Calculated properties

| Crystal | Symmetry | Method | E_f [eV atom⁻¹] |
|---|---|---|---|
| trilithium borate | P2₁/c, monoclinic | r2SCAN meta-GGA | -2.36 |
| La₃NI₃ | P3̄1m, trigonal | r²SCAN+rVV10 | -1.47 |
| La5AgTi2O7S5 | Pnma | r2SCAN meta-GGA | -2.98 |
| rhodium(III) oxide hydroxide | P2₁3, cubic | r²SCAN+rVV10 | -1.03 |
| KBaMn₄As₄ | P4/mmm, tetragonal | r2SCAN meta-GGA | -0.80 |
| V₃BC | P2₁/m, monoclinic | r2SCAN meta-GGA | -0.67 |
| MnFe4 | R-3m | r2SCAN meta-GGA | 0.17 |
| LiCo₂F₆ | P4₂/mnm, tetragonal | r2SCAN meta-GGA | -2.46 |
| NiTa2Se4 | P-3m1 | r²SCAN+rVV10 | -0.73 |
| Os2O5 | C2/c | r2SCAN meta-GGA | -1.09 |
| SrGeTeO6 | P312 | DFT (PBE) | -1.78 |
| Cs₂ZrMo(CN)₆ | Fm3̄m, cubic | r2SCAN meta-GGA | -0.42 |
| TaMnB | P6̄2m, hexagonal | r2SCAN meta-GGA | -0.57 |
| CsRbBe₂O₃ | C2/m, monoclinic | r²SCAN+rVV10 | -2.29 |
| KMgSb | P4/nmm, tetragonal | r²SCAN+rVV10 | -0.74 |
| LiVSi₂O₆ pyroxene | - | r²SCANh | -2.93 |